Computed values

With PBEsol, we obtain for ordered Hf0.5Zr0.5O2 in Pc, no. 7 a theoretical widest band gap in the vicinity of the Fermi level of 3.739 eV and a theoretical highest occupied to lowest unoccupied eigenvalue gap of 3.739 eV. With PBEsol, we obtain for a silicon-for-nitrogen substitution (site 1 of 3) in ordered Sc0.8In0.2N in R-3m, no. 166 (20% Si) a cell length a of 3.208 Å, a c of 43.44 Å, a mean dopant-site bond length (CN = 6) of 2.812 Å and a volumetric strain based on volume per atom of 12.53 %. Calculations on a nanosheet of Ge4H (with F for the outermost H) with revPBE+D3(BJ) yield an IP of 7.0 eV. With vdW-DF, we obtain for β-CuCl(10-10) (9.9 Å film) a surface energy σ of 0.1 J m-2. With PBE, we obtain for beta-CoAl(110) (8.1 Å film) a mean density of states in a window of roughly ±0.2 eV centred on EF of 0.719 states/eV per atom. With MACE-MPA-0 (machine-learned potential), we obtain for a neutral antimony antisite on the aluminum site in ordered In0.5Al0.5Sb in R3m, no. 160 (28-atom cell, from the pure elements) an E_f of 1.1 eV. Calculations on rock-salt LuS in Fm-3m with PBE yield a mean density of states in a window of roughly ±0.2 eV centred on EF of 0.411 states/eV per atom and a ⟨vF⟩ of 9.421 10⁵ m/s. Calculations on AlTaO4(010) in Pbcn, no. 60 (11.3 Å film) with PBEsol yield a surface energy σ of 1.3 J m-2.